Computed values

HSE run on Ni4AgAl5 (P4/mmm) finished: density of states within about 0.2 eV of the Fermi level = 0.277 states/eV per atom
GGA-PBEsol run on La4Sn2O (I4/mmm), (100) surface, 12.1 Å film finished: density of states within about 0.2 eV of the Fermi level = 1.125 states/eV per atom
r²SCAN+SOC run on W4B3 (C2/m), (110) surface, 11.8 Å slab finished: density of states within about 0.2 eV of the Fermi level = 0.458 states/eV per atom
HSE run on La2SbSe (R-3m), (11-20) surface, 11.1 Å slab finished: density of states within about 0.2 eV of the Fermi level = 0.432 states/eV per atom
GGA-PBEsol run on Se (Pm-3m), (111) surface, 12.9 Å slab (remark: doubtful) finished: density of states within about 0.2 eV of the Fermi level = 0.422 states/eV per atom
HSE run on Hf6In2N (P-3m1), (10-10) surface, 10.8 Å slab finished: density of states within about 0.2 eV of the Fermi level = 0.676 states/eV per atom
r²SCAN+SOC run on SmTl3 (Pm-3m), (111) surface, 5.5 Å film finished: density of states within about 0.2 eV of the Fermi level = 1.998 states/eV per atom, largest spin moment on one atom = 5.454 μB, largest orbital moment on one atom, in size = 0.620 μB
r²SCAN run on Ba6NO3F2 (C2/m), (010) surface, 17.6 Å slab finished: density of states within about 0.2 eV of the Fermi level = 0.262 states/eV per atom
r²SCAN run on IrAu8 (I4/mmm), (110) surface, 12.2 Å slab finished: density of states within about 0.2 eV of the Fermi level = 0.486 states/eV per atom
rev-vdW-DF2 run on La2Pd6P (R-3m), (0001) surface, 17.0 Å slab finished: density of states within about 0.2 eV of the Fermi level = 0.509 states/eV per atom
BLYP run on CaTi2Ir2 (I4/mmm), (100) surface, 6.3 Å slab finished: density of states within about 0.2 eV of the Fermi level = 1.095 states/eV per atom
GGA-PBEsol run on Ag4Zn (C2/m), (110) surface, 10.2 Å slab finished: density of states within about 0.2 eV of the Fermi level = 0.324 states/eV per atom